DFT results

[LDA] Zr3TiO8 (Amm2) (remark: doubtful: it includes the strain energy of another functional's geometry): formation energy per atom = -3.68 eV/atom
[PBE] Al4P3Bi (Amm2, orthorhombic): atomic volume = 23.5 A^3/atom